DFT results

[DFT-r2SCAN] CdAl4As4S (R3m, #160), (0001) in-plane biaxial strain of +0.75% (remark: without LO-TO splitting): top optical phonon = 456 cm⁻¹